Calculated properties

formula, space group, theory, vibrational free energy (50 K) [meV/atom], vibrational free energy (100 K) [meV/atom], vibrational free energy (200 K) [meV/atom], vibrational free energy (298 K) [meV/atom], vibrational free energy (600 K) [meV/atom], vibrational free energy (1000 K) [meV/atom]
monoclinic germanium monoarsenide, -, r2SCAN+rVV10, 33, 29, 10, -20, -153, -388
InGa3Sb4, P-43m, r2SCAN+rVV10, 25, 19, -6, -41, -194, -456
F2NaO2V, P2_1, DFT-r2SCAN, 63, 61, 50, 31, -64, -246
A-site-ordered spinel Cr4CuInSe8, -, DFT-r2SCAN, 32, 28, 10, -19, -151, -385
wolframite-type magnesium wolframate, -, DFT-r2SCAN, 76, 75, 68, 54, -23, -179
ordered W0.25Mo0.75Te0.5S1.5, P-6m2, r2SCAN+rVV10, 47, 45, 32, 11, -95, -293
As4Ba2CaIn2, C2/m, r2SCAN+rVV10, 21, 15, -11, -49, -209, -481
filled β-Mn-type Mo3NPd2, -, DFT-r2SCAN, 43, 41, 27, 3, -110, -318
Ag2CdSiSe2S2, C2, DFT-r2SCAN, 31, 24, 0.0, -35, -185, -442
Ac6O12Os, R-3, DFT-r2SCAN, 49, 46, 32, 9, -101, -304